Simulation summary

KCuTe3 [C2/c] (no spin) was studied in DFT-HSE06, where its computed band-gap energy equals 0.8 eV. Within r2SCAN+rVV10, Nb3S5 [P1] is found to have a mean atomic volume of 18 Å³/atom.